First-principles data

Crystal; Space group; Theory; Remark; Result
rhombohedral PTeI; R3m, rhombohedral; HSE06+D3; -; net moment 0.00 μB per atom
Dy2Pt4Ga3; Cmce; r2SCAN, Reuss's bound at 300 K; -; Reuss bulk modulus at 300 K by r2SCAN 141.2 GPa
K2SnAs2S6; P-3; DFT (r2SCAN); without LO-TO splitting; top optical phonon 401 cm⁻¹
Li2ScRhSi2; P-1; a learned potential, harmonic, on a structure that the potential relaxed and DFT didn't; -; "lowest optical phonon at Γ (negative if imaginary) by a learned potential 96 cm⁻¹; highest phonon at Γ without the LO shift by a learned potential 606 cm⁻¹; lowest phonon among the waves that double the cell (negative if imaginary) by a learned potential 66 cm⁻¹; most imaginary phonon (negative, or 0 if there is none) by a learned potential 0 cm⁻¹; top of the phonon spectrum by a learned potential 613 cm⁻¹; mean phonon frequency by a learned potential 263 cm⁻¹"
BaSn4Te5; I4/m; hybrid DFT (HSE06); -; computed band gap 0.97 eV
BiTe2; P-3m1; DFT-PBEsol; -; energy of formation -0.10 eV per atom
orthorhombic LaCu4PO; Cmcm, orthorhombic; DFT-PBEsol; -; volume 14.4 Å³ per atom
monoclinic Na3VSeS3; Cc, monoclinic; DFT (r2SCAN); -; energy of formation -1.19 eV per atom
trigonal BiPtTe; P3m1, trigonal; DFT-PBEsol; -; "logarithmic mean energy of the phonons that couple 7.3 meV; London penetration depth without defects 42 nm; coherence length without defects 749 nm; spread of the superconducting gap over the Fermi surface 46 %; product of λ and the phonons' mean square energy 61 meV²"
orthorhombic HgZn3Se4; Pmm2, orthorhombic; r2SCAN+rVV10; -; "density 6.19 g/cm³; energy above competing phases 16 meV/atom; cohesive energy 2.74 eV/atom"
tetragonal HfCu2Si2; I4/mmm, tetragonal; DFT (r2SCAN); -; energy of formation -0.40 eV per atom
KNaAu; Fmmm; DFT (r2SCAN); -; volume 30.0 Å³ per atom